Computed values

trigonal ordered GaTe0.5Se0.5 [P3m1], isolated sheet, layer count 4; PBE+D3(BJ); avg. NN distance rNN: 2.513 Å; vertical distance between the top and bottom atoms: 29.16 Å; average layer spacing d_avg: 8.086 Å
LaTe, (001) film, about 10 Å thick, with Y for the outermost La; DFT-PBE; avg. NN distance rNN: 3.076 Å; vertical distance between the top and bottom atoms: 6.761 Å; substituent–host nearest-neighbor distance in the film: 2.886 Å